Calculated properties

When triclinic LiNd₅Cu₂Ta(SO₄)₆(TeO₃)₆ in P1 is calculated with r2SCAN+U, the ρ_calc is 5.04 g/cc and the energy above the convex hull of competing phases is 44 meV/atom.